Within r2SCAN+rVV10, Nb substituting for Ta (site 1 of 2) in Ta3Ti2C5 (space group C2/m) (16.7% Nb) is found to have a density of states within about 0.4 eV of the Fermi level of 0.287 states/eV per atom. Within PBE+D3(BJ), substitutional selenium on the sulfur site (next to 1 Nb and 2 W) in ordered NbW0.5Mo0.5S4 (space group Pmm2, orthorhombic) (substitution level 1/16) is found to have a density of states within about 0.4 eV of the Fermi level of 0.436 states/eV per atom. Within r²SCAN, Ta substituting for W in Hf2Nb3WN6 (space group P3m1) (1 in 4) is found to have a density of states within about 0.4 eV of the Fermi level of 0.287 states/eV per atom. Within LDA (VWN), a neutral H interstitial in Pd (space group Fm-3m) (27-atom cell) (remark: doubtful) is found to have a density of states within about 0.4 eV of the Fermi level of 1.486 states/eV per atom. Within PBEsol, a neutral germanium vacancy in Si3GeSn2 (space group P3m1, trigonal) (calculated in a cell of 24 atoms) (remark: doubtful) is found to have a density of states within about 0.4 eV of the Fermi level of 0.280 states/eV per atom. Substitutional gallium on the germanium site (site 2 of 2) in Pt3PdGe2Si2 (space group Pm, monoclinic) (dopant: Ga, 25%) was studied in LDA, where its density of states within about 0.4 eV of the Fermi level equals 0.249 states/eV per atom. Within revPBE, substitutional selenium on the sulfur site in rock-salt LaS (space group Fm-3m, cubic) (dopant: Se, 3.7%) is found to have a density of states within about 0.4 eV of the Fermi level of 0.514 states/eV per atom. A neutral As interstitial in Ga2NAs (space group P3m1) (36-atom cell) was studied in r²SCAN, where its density of states within about 0.4 eV of the Fermi level equals 0.162 states/eV per atom.